Relaxed structures from a DFT study of these cases:
- C on Ga's site with added H near the interface of SiO2 on the polar faces of GaN
- C on Ga's site near the interface of SiO2 on the polar faces of GaN

They can include metastable forms and reference structures, such as a clean host or a free molecule. Learned potentials proposed many of the starting structures, and made any amorphous part.

A periodic cell (CGa78H6N75O73Si33, charge +2, net moment 1 μB), relaxed in r2SCAN:
266
Lattice="11.4786 0 0 -0.4415 11.4701 0 0.483 -0.349 25.1699" pbc="T T T"
N 2.278 8.876 0.444
N 8.438 7.223 0.524
N 4.574 11.145 0.609
N 9.359 4.208 0.727
N 3.201 5.765 0.733
N 0.095 6.509 0.731
N 5.39 8.037 0.699
N 6.229 4.909 0.765
N 10.681 9.586 0.842
N 1.865 0.492 0.852
N 10.292 1.21 0.923
N 7.174 1.953 0.918
N 0.991 3.497 0.866
N 7.7 10.375 0.858
N 4.089 2.759 0.979
Ga 4.047 9.379 1.198
Ga 3.695 0.916 1.331
Ga 7.992 5.458 1.275
Ga 1.858 7.09 1.262
Ga 10.228 7.758 1.256
Ga 7.18 8.57 1.319
Ga 1.002 10.121 1.304
Ga 6.739 0.136 1.379
Ga 8.958 2.454 1.442
Ga 2.741 4.031 1.446
Ga 11.102 4.766 1.364
Ga 4.976 6.229 1.372
Ga 0.541 1.731 1.5
Ga 5.859 3.216 1.535
Ga 9.428 10.913 1.503
N 4.06 9.351 3.219
N 3.652 0.927 3.33
N 11.128 4.745 3.336
N 8.037 5.518 3.288
N 4.967 6.284 3.331
N 1.877 7.065 3.267
N 10.222 7.794 3.266
N 7.166 8.555 3.293
N 0.988 10.099 3.28
N 6.737 0.142 3.36
N 0.559 1.705 3.433
N 8.933 2.457 3.408
N 2.749 4.014 3.393
N 9.385 10.863 3.442
N 5.85 3.222 3.463
Ga 0.096 6.542 3.9
Ga 8.479 7.283 3.945
Ga 5.38 8.086 3.884
Ga 2.311 8.844 3.904
Ga 10.716 9.561 3.942
Ga 4.518 11.118 3.929
Ga 1.888 0.402 3.951
Ga 10.268 1.188 4.027
Ga 7.173 1.924 4.008
Ga 4.062 2.708 3.998
Ga 0.982 3.498 4.001
Ga 9.359 4.258 3.963
Ga 6.293 5.028 3.99
Ga 3.204 5.802 3.959
Ga 7.607 10.326 3.978
N 1.874 0.398 5.919
N 0.998 3.481 5.947
N 9.362 4.251 5.929
N 3.249 5.803 5.95
N 0.105 6.534 5.894
N 5.373 8.102 5.888
N 2.301 8.849 5.877
N 10.715 9.565 5.91
N 4.522 11.136 5.905
N 10.267 1.161 5.991
N 7.158 1.936 5.961
N 4.064 2.724 5.962
N 6.282 5.045 5.976
N 8.463 7.293 5.95
N 7.595 10.298 5.981
Ga 6.731 0.147 6.548
Ga 3.625 0.926 6.534
Ga 8.93 2.457 6.537
Ga 5.841 3.239 6.549
Ga 11.14 4.739 6.53
Ga 1.884 7.06 6.487
Ga 10.248 7.802 6.533
Ga 4.053 9.367 6.496
Ga 9.384 10.815 6.549
Ga 0.58 1.687 6.563
Ga 2.75 4.023 6.563
Ga 8.054 5.504 6.597
Ga 5.003 6.356 6.572
Ga 7.109 8.523 6.573
Ga 0.978 10.105 6.557
N 1.93 7.048 8.426
N 3.9 9.528 8.44
N 6.76 0.137 8.517
N 3.618 0.945 8.498
N 0.6 1.673 8.531
N 8.924 2.437 8.473
N 5.841 3.265 8.513
N 2.762 4.077 8.518
N 11.152 4.707 8.483
N 10.231 7.792 8.504
N 9.363 10.754 8.513
N 8.056 5.475 8.576
N 0.96 10.111 8.553
N 5.188 6.609 8.712
N 6.885 8.362 8.701
Ga 10.259 1.144 9.02
Ga 0.155 6.502 9.009
Ga 7.176 1.954 9.138
Ga 4.051 2.756 9.083
Ga 9.408 4.179 9.148
Ga 2.238 8.791 9.129
Ga 4.547 11.227 9.112
Ga 1.897 0.406 9.239
Ga 0.995 3.464 9.198
Ga 3.22 5.843 9.225
Ga 8.558 7.195 9.248
Ga 10.71 9.533 9.236
Ga 7.605 10.328 9.213
Ga 6.344 4.947 9.299
C 5.845 7.673 9.347
N 5.605 7.931 10.741
N 10.257 1.153 10.895
N 0.255 6.497 10.871
N 4.011 2.716 10.961
N 7.145 1.934 11.08
N 9.384 4.174 11.085
N 3.24 5.734 11.115
N 2.412 8.749 11.065
N 7.766 10.35 11.126
N 4.583 11.107 11.079
N 0.922 3.404 11.223
N 8.549 7.228 11.19
Ga 4.194 9.269 11.16
N 1.959 0.379 11.291
N 6.252 4.91 11.27
N 10.819 9.455 11.269
Ga 11.132 4.818 11.627
Ga 6.826 0.146 11.723
Ga 0.453 1.542 11.734
Ga 8.948 2.381 11.682
Ga 10.399 7.566 11.72
Ga 9.58 10.89 11.706
Ga 3.775 1 11.778
Ga 5.735 3.063 11.765
Ga 2.734 3.946 11.808
Ga 8.056 5.406 11.808
Ga 1.914 6.974 11.816
Ga 7.345 8.599 11.827
Ga 4.925 6.173 11.92
Ga 1.142 10.013 11.938
O 10.636 6.04 13.055
O 11.007 0.32 13.185
O 4.896 1.996 13.214
H 2.799 3.922 13.326
H 1.69 6.919 13.317
O 8.937 1.922 13.429
O 6.658 -0.142 13.454
O 8.197 5.293 13.582
O 7.261 8.885 13.61
O 4.844 6.524 13.688
O 1.476 9.737 13.67
Si 9.841 0.877 14.26
Si 9.627 5.557 14.265
Si 7.053 10.319 14.383
O 8.535 11.015 14.661
Si 4.984 2.392 14.832
O 6.071 3.622 14.85
O 10.175 4.198 14.906
O 3.153 8.059 14.923
Si 2.4 9.489 14.961
O 3.562 10.635 14.961
Si 3.975 6.683 15.078
O 2.919 5.436 15.202
O 3.528 2.867 15.337
O 9.665 6.802 15.289
O 10.589 1.64 15.466
O 1.01 3.481 15.62
O 6.11 10.205 15.7
O 5.475 1.173 15.751
Si 10.925 3.175 15.913
Si 2.521 4.015 15.89
O 7.416 5.812 16.022
Si 4.751 11.056 15.993
Si 6.804 4.291 16.153
O 1.543 9.575 16.309
O 4.846 6.762 16.472
Si 8.55 6.928 16.451
O 8.21 8.507 16.631
O 7.928 3.263 16.675
O 10.51 9.869 16.848
O 5.639 4.425 17.276
O 10.377 3.35 17.439
O 2.605 4.184 17.464
Si 0.5 9.594 17.519
Si 9.033 9.638 17.483
O 4.247 10.781 17.497
O 8.109 10.956 17.656
Si 5.298 5.926 17.822
O 9.15 6.469 17.875
Si 8.847 3.186 18.025
O 0.53 8.167 18.306
O 0.916 10.799 18.536
O 6.628 6.418 18.653
O 8.612 1.801 18.798
Si 2.759 4.889 18.894
O 4.075 5.845 18.865
Si 4.893 -0.186 19.03
Si 8.024 0.308 18.974
O 9.383 9.186 19.005
O 6.433 0.283 19.128
O 8.374 4.347 19.06
Si 8.156 5.957 19.057
O 1.474 5.812 19.219
O 3.997 1.143 19.284
Si 0.995 7.309 19.606
O 2.943 3.657 19.898
O 4.053 10.039 20.016
Si 1.201 -0.125 20.063
O 1.639 1.422 20.265
Si 3.128 2.103 20.271
O 2.263 8.065 20.259
O 8.158 11.074 20.322
Si 9.438 10.096 20.357
O 8.604 6.599 20.461
O 10.707 11.085 20.495
O 11.233 7.139 20.658
Si 2.88 9.394 20.947
O 1.71 10.504 21.061
Si 9.767 7.36 21.298
O 9.461 8.944 21.478
O 3.938 2.212 21.667
O 5.334 0.062 22.327
O 3.24 8.954 22.482
Si 4.813 1.499 22.802
O 9.656 6.757 22.83
O 5.723 8.979 23.422
O 4.902 4.482 23.528
O 1.101 7.666 23.517
O 6.03 2.252 23.584
O 11.053 4.592 23.57
O 2.306 5.058 23.581
O 1.097 1.218 23.743
O 9.74 2.238 23.654
O 8.351 4.445 23.662
O 6.957 6.573 23.663
O 7.778 -0.229 23.822
O 4.261 6.927 23.812
O 8.31 8.641 23.849
Si 2.268 8.723 23.773
Ga 5.591 10.723 23.764
O 9.903 10.659 23.843
Ga 0.74 5.918 23.923
Si 8.517 7.052 23.939
O 1.613 10.218 23.885
O 3.684 1.05 23.956
Ga 6.589 4.018 23.965
Ga 10.834 0.905 24.103
Si 9.774 3.781 24.064
Si 3.758 5.401 24.097
Si 5.722 7.574 24.088
Si 8.433 10.178 24.248
Si 2.291 0.301 24.253
H 1.487 3.098 25.01
H 11.1 9.359 24.994
H 7.628 1.576 25.06
H 4.656 2.445 25.133

A periodic cell (CGa78H6N75O73Si33, charge -1), relaxed in r2SCAN:
266
Lattice="11.4786 0 0 -0.4415 11.4701 0 0.483 -0.349 25.1699" pbc="T T T"
N 2.272 8.865 0.425
N 8.435 7.214 0.512
N 4.569 11.132 0.596
N 9.354 4.196 0.706
N 6.226 4.893 0.745
N 3.197 5.748 0.714
N 0.091 6.495 0.717
N 5.387 8.023 0.683
N 1.859 0.48 0.834
N 10.676 9.576 0.826
N 7.694 10.365 0.835
N 10.286 1.198 0.91
N 7.17 1.938 0.9
N 0.985 3.483 0.854
N 4.084 2.743 0.963
Ga 4.043 9.364 1.211
Ga 3.689 0.902 1.346
Ga 7.988 5.446 1.282
Ga 1.855 7.075 1.27
Ga 10.226 7.747 1.268
Ga 7.174 8.56 1.33
Ga 0.996 10.108 1.313
Ga 6.735 0.124 1.391
Ga 8.95 2.443 1.448
Ga 2.737 4.015 1.45
Ga 11.097 4.753 1.371
Ga 4.972 6.214 1.374
Ga 0.537 1.717 1.508
Ga 5.854 3.201 1.535
Ga 9.421 10.899 1.507
N 1.872 7.051 3.246
N 4.053 9.335 3.195
N 6.729 0.126 3.343
N 3.643 0.91 3.314
N 11.12 4.732 3.324
N 8.031 5.503 3.27
N 4.962 6.266 3.309
N 10.218 7.781 3.252
N 7.161 8.541 3.276
N 0.982 10.087 3.265
N 0.551 1.69 3.423
N 8.924 2.444 3.394
N 5.843 3.205 3.446
N 2.742 3.999 3.38
N 9.376 10.849 3.427
Ga 0.095 6.531 3.916
Ga 5.372 8.07 3.907
Ga 2.309 8.831 3.92
Ga 4.508 11.098 3.95
Ga 1.883 0.386 3.972
Ga 10.258 1.172 4.039
Ga 7.161 1.906 4.021
Ga 4.055 2.69 4.013
Ga 0.976 3.484 4.011
Ga 9.351 4.245 3.976
Ga 6.285 5.013 4.004
Ga 3.2 5.79 3.973
Ga 8.472 7.27 3.958
Ga 10.711 9.549 3.956
Ga 7.596 10.31 3.998
N 2.295 8.837 5.85
N 1.864 0.385 5.914
N 0.987 3.469 5.938
N 9.355 4.235 5.92
N 3.24 5.791 5.928
N 0.103 6.523 5.882
N 8.459 7.276 5.928
N 5.364 8.086 5.853
N 10.707 9.553 5.899
N 4.508 11.121 5.88
N 10.254 1.147 5.979
N 7.146 1.915 5.952
N 4.053 2.707 5.952
N 6.276 5.024 5.957
N 7.581 10.285 5.963
Ga 11.133 4.732 6.545
Ga 1.89 7.066 6.512
Ga 10.24 7.79 6.544
Ga 6.698 0.121 6.578
Ga 3.623 0.899 6.574
Ga 0.569 1.671 6.576
Ga 8.912 2.44 6.551
Ga 5.83 3.223 6.566
Ga 2.745 4.016 6.573
Ga 8.043 5.493 6.614
Ga 4.997 6.353 6.601
Ga 7.085 8.503 6.597
Ga 4.044 9.354 6.589
Ga 0.983 10.081 6.588
Ga 9.367 10.796 6.562
N 1.932 7.069 8.426
N 3.999 9.407 8.441
N 6.706 0.108 8.518
N 3.6 0.945 8.507
N 0.563 1.673 8.524
N 8.896 2.421 8.471
N 5.829 3.233 8.508
N 2.752 4.081 8.508
N 11.143 4.709 8.482
N 10.235 7.778 8.494
N 0.94 10.098 8.542
N 9.332 10.738 8.506
N 8.061 5.448 8.571
N 5.199 6.488 8.622
N 6.966 8.312 8.616
Ga 10.224 1.123 9.019
Ga 0.176 6.519 9.011
Ga 7.135 1.907 9.144
Ga 4.03 2.738 9.081
Ga 1.876 0.386 9.21
Ga 0.99 3.466 9.191
Ga 9.394 4.166 9.153
Ga 3.251 5.874 9.195
Ga 8.544 7.196 9.244
Ga 2.371 8.846 9.161
Ga 10.713 9.527 9.224
Ga 7.545 10.275 9.176
Ga 4.465 11.063 9.154
Ga 6.318 4.933 9.294
C 5.914 7.563 9.321
N 5.849 7.64 10.632
N 10.205 1.146 10.893
N 0.233 6.495 10.871
N 3.971 2.767 10.963
N 7.119 1.922 11.08
N 9.367 4.165 11.088
N 3.235 5.773 11.089
N 2.35 8.808 11.062
N 7.689 10.338 11.088
N 4.484 11.147 11.091
N 0.903 3.411 11.206
N 8.559 7.221 11.201
N 1.89 0.396 11.259
N 6.237 4.889 11.279
N 10.763 9.47 11.259
Ga 11.118 4.822 11.61
Ga 6.709 0.116 11.676
Ga 3.715 1.016 11.664
Ga 0.412 1.549 11.694
Ga 8.9 2.374 11.682
Ga 10.38 7.578 11.686
Ga 9.501 10.872 11.674
Ga 5.713 3.071 11.753
Ga 2.717 4.007 11.793
Ga 8.032 5.408 11.797
Ga 1.916 7.052 11.768
Ga 7.242 8.584 11.786
Ga 4.927 6.274 11.873
Ga 4.151 9.274 11.924
Ga 1.108 10.01 11.888
O 10.669 6.001 13.078
O 10.967 0.311 13.177
O 4.904 2.052 13.22
H 2.71 3.97 13.318
H 1.702 6.893 13.274
O 6.745 -0.065 13.446
O 8.975 1.996 13.457
O 8.209 5.279 13.587
O 7.405 8.935 13.587
O 4.851 6.359 13.721
O 1.483 9.756 13.656
Si 9.843 0.901 14.256
Si 9.636 5.552 14.256
Si 7.095 10.347 14.346
O 8.538 11.071 14.745
Si 4.996 2.4 14.815
O 6.094 3.615 14.896
O 3.179 8.045 14.94
Si 2.406 9.466 14.928
O 10.154 4.231 15.005
O 3.548 10.631 14.988
Si 3.985 6.652 15.06
O 2.881 5.453 15.275
O 9.658 6.814 15.28
O 3.547 2.879 15.358
O 10.605 1.645 15.481
O 5.468 1.172 15.749
O 1.011 3.475 15.66
O 6.124 10.198 15.656
Si 10.926 3.171 15.939
Si 2.524 4.006 15.9
Si 4.774 11.048 15.962
O 7.422 5.802 16.058
Si 6.819 4.278 16.181
O 1.539 9.531 16.289
Si 8.558 6.925 16.443
O 4.854 6.74 16.48
O 7.943 3.253 16.721
O 8.204 8.5 16.654
O 10.507 9.87 16.863
O 5.669 4.41 17.326
O 10.398 3.316 17.488
O 2.621 4.134 17.489
Si 0.508 9.576 17.496
Si 9.024 9.639 17.483
O 4.309 10.765 17.491
O 8.104 10.957 17.687
Si 5.309 5.92 17.823
O 9.16 6.468 17.877
Si 8.866 3.18 18.058
O 0.522 8.159 18.309
O 0.941 10.78 18.515
O 6.633 6.42 18.675
O 8.617 1.802 18.851
Si 2.775 4.875 18.892
O 4.085 5.836 18.875
Si 4.907 -0.194 19.016
Si 8.029 0.307 19.005
O 9.374 9.179 19.007
O 8.399 4.352 19.09
Si 8.166 5.961 19.057
O 6.44 0.287 19.178
O 1.487 5.802 19.213
O 4 1.135 19.253
Si 1.002 7.296 19.598
O 2.953 3.656 19.921
Si 1.215 -0.136 20.035
O 4.052 10.037 20.009
O 1.652 1.413 20.239
O 2.268 8.06 20.247
Si 3.143 2.093 20.252
O 8.169 11.063 20.348
Si 9.453 10.089 20.353
O 8.613 6.613 20.46
O 10.717 11.088 20.458
O 11.246 7.112 20.656
Si 2.884 9.386 20.943
O 1.711 10.496 21.047
Si 9.784 7.352 21.302
O 9.513 8.942 21.476
O 3.96 2.179 21.641
O 5.327 0.028 22.337
O 3.237 8.939 22.473
Si 4.817 1.473 22.796
O 9.659 6.749 22.828
O 5.725 8.96 23.403
O 4.897 4.462 23.511
O 11.046 4.588 23.546
O 1.103 7.654 23.496
O 6.035 2.236 23.558
O 9.756 2.232 23.621
O 8.345 4.415 23.628
O 2.307 5.053 23.555
O 6.963 6.566 23.65
O 1.093 1.199 23.718
O 7.773 -0.245 23.79
O 4.267 6.907 23.791
O 8.317 8.638 23.817
Si 2.267 8.712 23.775
Ga 5.585 10.7 23.786
O 9.896 10.658 23.817
O 3.671 1.052 23.934
Ga 0.74 5.906 23.93
Si 8.518 7.052 23.94
O 1.617 10.211 23.858
Ga 6.585 4.003 23.97
Ga 10.833 0.898 24.11
Si 9.771 3.771 24.052
Si 3.757 5.385 24.09
Si 5.723 7.56 24.085
Si 2.286 0.291 24.247
Si 8.43 10.172 24.237
H 7.624 1.559 25.044
H 1.481 3.082 25
H 11.095 9.345 24.979
H 4.643 2.426 25.118

A periodic cell (CGa78H6N75O73Si33, charge -1), relaxed in r2SCAN:
266
Lattice="11.4786 0 0 -0.4415 11.4701 0 0.483 -0.349 25.1699" pbc="T T T"
N 2.271 8.858 0.41
N 8.436 7.212 0.494
N 4.573 11.121 0.58
N 9.35 4.194 0.686
N 6.227 4.887 0.716
N 3.187 5.741 0.686
N 0.083 6.491 0.698
N 5.388 8.016 0.658
N 1.856 0.471 0.829
N 0.974 3.479 0.833
N 10.679 9.571 0.814
N 7.7 10.362 0.817
N 10.285 1.198 0.894
N 7.172 1.937 0.876
N 4.08 2.738 0.939
Ga 1.846 7.069 1.245
Ga 4.043 9.354 1.188
Ga 3.69 0.897 1.322
Ga 7.985 5.446 1.262
Ga 4.965 6.2 1.337
Ga 10.222 7.744 1.254
Ga 7.175 8.557 1.303
Ga 0.997 10.099 1.305
Ga 6.739 0.125 1.362
Ga 8.949 2.444 1.43
Ga 2.728 4.005 1.419
Ga 11.089 4.752 1.357
Ga 0.534 1.715 1.493
Ga 5.85 3.195 1.506
Ga 9.426 10.899 1.487
N 8.022 5.514 3.247
N 1.855 7.055 3.223
N 10.205 7.787 3.242
N 7.156 8.549 3.247
N 4.054 9.33 3.179
N 6.729 0.138 3.315
N 3.641 0.908 3.298
N 2.725 3.982 3.345
N 11.109 4.737 3.312
N 4.944 6.245 3.263
N 0.981 10.082 3.262
N 0.545 1.689 3.409
N 8.921 2.456 3.378
N 5.833 3.201 3.413
N 9.381 10.857 3.407
Ga 1.879 0.39 3.949
Ga 3.177 5.775 3.93
Ga 0.077 6.537 3.905
Ga 8.456 7.28 3.947
Ga 5.374 8.035 3.855
Ga 2.31 8.823 3.898
Ga 10.703 9.55 3.946
Ga 4.516 11.103 3.912
Ga 10.251 1.182 4.024
Ga 7.158 1.92 4.001
Ga 4.05 2.696 3.992
Ga 0.964 3.486 3.995
Ga 9.335 4.26 3.968
Ga 6.275 5.007 3.974
Ga 7.596 10.324 3.959
N 5.368 8.01 5.788
N 1.862 0.39 5.897
N 7.146 1.942 5.93
N 4.044 2.709 5.937
N 0.954 3.469 5.922
N 9.325 4.273 5.916
N 6.267 5.01 5.903
N 3.173 5.761 5.856
N 0.068 6.546 5.875
N 8.423 7.316 5.925
N 2.319 8.836 5.858
N 10.707 9.564 5.896
N 7.586 10.327 5.913
N 4.525 11.122 5.864
N 10.243 1.168 5.967
Ga 4.117 9.314 6.418
Ga 3.624 0.906 6.527
Ga 8.907 2.474 6.544
Ga 11.109 4.746 6.533
Ga 1.872 7.037 6.484
Ga 9.366 10.819 6.546
Ga 6.73 0.16 6.551
Ga 0.558 1.676 6.563
Ga 5.824 3.24 6.572
Ga 2.713 4.007 6.569
Ga 7.99 5.533 6.608
Ga 4.926 6.26 6.61
Ga 10.199 7.807 6.555
Ga 7.044 8.567 6.551
Ga 0.987 10.086 6.553
N 1.895 7.044 8.401
N 4.321 9.3 8.356
N 6.773 0.198 8.498
N 3.622 0.897 8.473
N 0.573 1.645 8.514
N 8.914 2.481 8.469
N 5.827 3.233 8.512
N 2.668 3.992 8.504
N 11.108 4.729 8.469
N 4.91 6.21 8.487
N 10.133 7.817 8.512
N 1.026 10.072 8.519
N 9.381 10.782 8.495
N 7.966 5.554 8.572
N 6.709 8.674 8.553
Ga 10.236 1.165 9.028
Ga 0.114 6.538 8.997
Ga 7.158 1.994 9.149
Ga 4.028 2.746 9.07
Ga 9.337 4.261 9.139
Ga 2.373 8.769 9.09
C 5.404 8.828 9.085
Ga 4.573 11.241 9.136
Ga 1.895 0.383 9.216
Ga 0.941 3.451 9.189
Ga 3.234 5.779 9.199
Ga 10.737 9.537 9.218
Ga 7.619 10.393 9.228
Ga 6.164 5.052 9.269
Ga 8.361 7.304 9.289
N 10.234 1.142 10.903
N 0.255 6.514 10.854
N 3.993 2.714 10.956
N 2.55 8.769 10.972
N 7.151 1.934 11.092
N 9.365 4.21 11.068
N 3.267 5.721 11.138
Ga 4.484 9.102 11.142
N 7.756 10.312 11.141
N 4.588 11.1 11.056
N 0.894 3.4 11.201
N 8.526 7.267 11.223
N 10.863 9.474 11.239
N 1.952 0.374 11.257
N 6.218 4.925 11.292
Ga 11.124 4.837 11.601
Ga 6.814 0.123 11.708
Ga 3.791 0.975 11.712
Ga 0.446 1.533 11.699
Ga 8.942 2.411 11.668
Ga 5.731 3.095 11.732
Ga 1.975 7.013 11.738
Ga 10.388 7.59 11.664
Ga 9.562 10.857 11.72
Ga 2.723 3.969 11.808
Ga 8.011 5.431 11.794
Ga 1.254 9.967 11.847
N 5.552 7.983 12.078
Ga 7.3 8.576 12.091
Ga 4.947 6.223 12.155
O 10.684 6.027 13.069
O 10.951 0.312 13.214
O 4.914 2.029 13.216
H 1.696 7.035 13.239
H 2.646 3.864 13.333
O 6.763 -0.113 13.466
O 9.049 2.106 13.451
O 8.236 5.304 13.584
O 1.554 9.725 13.612
O 7.826 9.13 13.765
O 4.713 5.97 13.977
Si 9.875 1.008 14.288
Si 9.657 5.588 14.263
Si 7.2 10.452 14.462
Si 5.007 2.419 14.813
O 8.949 -0.145 14.937
O 6.165 3.571 14.894
O 3.247 8.027 14.908
Si 2.452 9.435 14.905
O 3.581 10.607 14.987
O 10.197 4.299 15.055
Si 3.919 6.59 15.22
O 3.581 2.982 15.331
O 9.652 6.85 15.283
O 10.68 1.724 15.487
O 2.707 5.536 15.558
O 6.159 10.243 15.71
O 5.429 1.183 15.757
O 1.033 3.488 15.787
Si 10.944 3.231 16.001
Si 2.536 4.004 16.022
Si 4.78 11.056 15.978
O 7.406 5.824 16.05
Si 6.831 4.289 16.18
O 1.542 9.495 16.244
Si 8.553 6.928 16.452
O 4.799 6.771 16.622
O 8.195 8.495 16.703
O 7.96 3.288 16.758
O 10.514 9.847 16.872
O 5.669 4.415 17.313
O 10.398 3.335 17.544
Si 0.528 9.556 17.47
Si 9.038 9.626 17.512
O 4.294 10.783 17.503
O 2.735 3.961 17.61
O 8.128 10.948 17.732
Si 5.311 5.894 17.899
O 9.157 6.434 17.875
Si 8.865 3.184 18.103
O 0.55 8.147 18.299
O 0.967 10.765 18.486
O 6.645 6.393 18.727
O 8.611 1.797 18.881
Si 4.905 -0.181 19.028
Si 8.035 0.297 19.038
Si 2.792 4.816 18.96
O 4.121 5.748 18.982
O 9.39 9.153 19.03
Si 8.184 5.951 19.083
O 6.444 0.275 19.197
O 8.408 4.343 19.153
O 1.502 5.777 19.159
O 4.014 1.16 19.272
Si 1.033 7.269 19.574
Si 1.218 -0.168 20.011
O 4.039 10.047 20.014
O 2.882 3.653 20.059
O 2.314 8.011 20.227
O 1.663 1.369 20.255
Si 3.134 2.08 20.29
Si 9.465 10.08 20.362
O 8.168 11.039 20.38
O 10.711 11.102 20.417
O 8.647 6.627 20.469
O 11.286 7.09 20.649
Si 2.882 9.357 20.928
O 1.67 10.423 21.026
Si 9.831 7.351 21.302
O 9.578 8.942 21.492
O 3.964 2.156 21.669
O 5.348 0.014 22.326
O 3.234 8.928 22.465
Si 4.834 1.449 22.804
O 9.692 6.747 22.831
O 5.734 8.945 23.372
O 4.895 4.445 23.493
O 11.054 4.567 23.527
O 2.303 5.054 23.525
O 1.095 7.649 23.485
O 6.046 2.221 23.564
O 9.755 2.221 23.605
O 8.348 4.406 23.599
O 6.977 6.559 23.628
O 1.105 1.199 23.711
O 7.78 -0.252 23.777
O 4.278 6.894 23.766
O 8.323 8.635 23.797
Si 2.258 8.706 23.761
O 1.607 10.204 23.847
Ga 5.596 10.679 23.771
O 9.906 10.655 23.804
O 3.69 1.012 23.94
Ga 6.59 3.995 23.946
Ga 0.733 5.899 23.908
Si 8.531 7.05 23.922
Si 9.771 3.762 24.031
Ga 10.841 0.896 24.093
Si 3.755 5.375 24.062
Si 5.731 7.548 24.059
Si 2.288 0.279 24.24
Si 8.44 10.169 24.22
H 7.63 1.561 25.02
H 1.458 3.076 24.979
H 11.104 9.339 24.967
H 4.642 2.422 25.095
